| Formula | System | Theory | Remark | Result |
|---|---|---|---|---|
| interstitial O near the interface of amorphous HfO2 on amorphous InGaZn4O7 | 1.6 Å into the amorphous HfO2 from interface 2, bonded to 1 O at charge +2, bonded to 1 Hf + 1 In + 2 Zn at charge -2 | TASK | one site in one model; the glass itself may hold the carrier; its depth differs with its charge; the same calculation in HSE06 missed its lab check | (+2/+1) charge transition level above the a-InGaZn₄O₇ VBM 0.42 eV |
| Zn on Al's site near the interface of amorphous Al2O3 on amorphous InGaZn4O7 | 5.2 Å into the amorphous Al2O3 from interface 1, at a site bonded to 4 O | HISS | one site in one model; a metastable level in HSE06; involves a charge at which the stack's own anions bond to each other; the same calculation in HSE06 missed its lab check | (+1/0) charge transition level above the a-InGaZn₄O₇ VBM 1.66 eV |